DFT results

Calculations on the recoil ejection of S from the surface of initially adsorbate-free Mo(110) slab with S added at an areal density of 14.3 nm⁻² (outward normal impulse on an outermost sulfur atom bound to 1 surface molybdenum atom, recoil energy 6.231 eV, one trajectory in a 0.84 nm² simulation cell at 0 K) with r2SCAN molecular dynamics yield a rise of the S (at 127.18 fs) of 3.55 Å.